initially bare monoclinic HfO2(-111), after adding 10.7 HF per nm², one impact of a neutral 25 eV Ar atom, incident along the normal, on a line that passes 1.26 Å from H 0.3 Å below the top and 1.79 Å from F 0.2 Å below the top, slab at 0 K
functional: r²SCAN molecular dynamics
remark: one trajectory, not a mean
maximum depth d_max of Ar below the topmost host atom (negative above it): 1.52 Å
distance of closest approach between the projectile and any F atom: 1.69 Å
distance of closest approach between the projectile and any H atom: 1.56 Å
distance of closest approach between the projectile and any Hf atom: 2.27 Å
distance of closest approach between the projectile and any O atom: 2.05 Å